Calculated properties

r2SCAN+D3(BJ)-ATM gives GaBAl4N6 [Cm] a V/N of 9.7 Å^3/atom.